Calculated properties

SiO2(101) (α-cristobalite, single SiOH: 4.9 nm⁻²), Si atom (in C6H18ClGaSbSi2; bonded to 3 C and Sb; one of 2 alike) of the adsorbed product of the step O-GaCl2* + Sb(SiMe3)3 → O-GaCl(Sb(SiMe3)2)* + SiMe3Cl (earlier: GaCl3 monomer binds at O-H and loses Cl as HCl), 0.61 nm⁻² coverage; PBEsol ΔSCF on r2SCAN+rVV10 geometries (remark: not checked against measurements; the product may have lower forms; less sure, as electrons probably drifted into a level that the hole pulls down); core-level Si 2p3/2 binding-energy shift (relative to Si bonded to 3 C and Sb in gaseous Sb(SiMe3)3): 0.16 eV
amorphous InGaZnO4 with 6.9 OH groups/nm², Si atom (in Cl2Si; bonded to 2 Cl, and to 2 O of the surface) of the adsorbed product of the step O-H* + O-SiCl3* → (O)2SiCl2* + HCl (earlier: SiCl4 binds at O-H and loses Cl as HCl), 0.86 nm⁻² coverage; PBEsol ΔSCF on r2SCAN+rVV10 geometries (remark: not checked against measurements; one small patch, and a learned potential made the glass; the surface is metastable, as it has a lower form; the product may have lower forms); core-level Si 2p3/2 binding-energy shift (relative to Si bonded to 4 Cl in gaseous SiCl4): -2.81 eV
F/a-HfO2 at 6.7 F atoms nm⁻², Si atom (bonded to 4 Cl) of intact adsorbed SiCl4, 0.84 nm⁻² coverage; r2SCAN ΔSCF on r2SCAN+rVV10 geometries (remark: not checked against measurements; one small patch, and a learned potential made the glass; the surface is metastable, as it has a lower form; at best metastable, as a reacted form is lower); core-level Si 2p3/2 binding-energy shift (relative to Si bonded to 4 Cl in gaseous SiCl4): -0.14 eV; initial-state part of the Si 2p3/2 shift (relative to Si bonded to 4 Cl in gaseous SiCl4): 0.89 eV; final-state (screening) part of the Si 2p3/2 shift (relative to Si bonded to 4 Cl in gaseous SiCl4): -1.03 eV
AlN(10-10) surface with every topmost Al capped by one OH and every topmost N by one H, Si atom (in SiH3; bonded to 3 H, and to O of the surface) of the adsorbed product of the step O-H* + SiH3(NiPr2) → O-SiH3* + HNiPr2, 1.08 nm⁻² coverage; HSE06 ΔSCF on r2SCAN+rVV10 geometries (remark: not checked against measurements; the surface is metastable, as it has a lower form; the product may have lower forms); core-level Si 2p3/2 binding-energy shift (relative to Si bonded to 3 H and N in gaseous SiH3(NiPr2)): -0.28 eV
Ru(0001)-(2×2) with 0.25 ML of O in hcp sites, Si atom (in C4H11NSi; bonded to H and N, and to O and Ru of the surface) of reacted SiH3(NEt2) (split into C4H11NSi (on O and Ru) and 2 × H (on Ru)), 0.99 nm⁻² coverage; PBEsol ΔSCF on r2SCAN+rVV10 geometries (remark: not checked against measurements; other products may be lower); core-level Si 2p3/2 binding-energy shift (relative to Si bonded to 3 H and N in gaseous SiH3(NEt2), after adding the adsorbate-free surface's work function): -1.03 eV
bare β-Ga2O3 (010) surface, Si atom (in H8NSi3; bonded to 3 H and N; Si-N 1.78 Å) of reacted trisilylamine (split into H8NSi3 (on Ga and O) and H (on Ga)), 0.73 nm⁻² coverage; HSE06 ΔSCF on r2SCAN+rVV10 geometries (remark: not checked against measurements; the surface is metastable, as it has a lower form; other products may be lower); core-level Si 2p3/2 binding-energy shift (relative to Si bonded to 3 H and N in gaseous SiH3(NSi2H6)): 0.86 eV